First-principles data

According to transition-state theory on r2SCAN+rVV10 (no better than guessing on published processes), the initial uptake of HfCl4 after the inhibitor pyrrole (100 Pa; a full layer wherever it stays) on bare W(110) as against amorphous SiO2 with 4.1 × 10¹⁴ OH/cm² (precursor at 10 Pa) (remark: this method missed its lab check on sticking probabilities; first steps on ideal surfaces, not a film's selectivity; one patch of a glass that a learned potential made; the slab has a lower form; this approach missed its lab check on selectivity; uptake on SiO2 is rough; uptake on W(110) may be too low) has a log10 of the uptake rate on W(110) over that on SiO2 (150 °C) of -10.0, a log10 of the uptake rate on W(110) over that on SiO2 (250 °C) of -9.1 and a log10 of the uptake rate on W(110) over that on SiO2 (350 °C) of -8.5.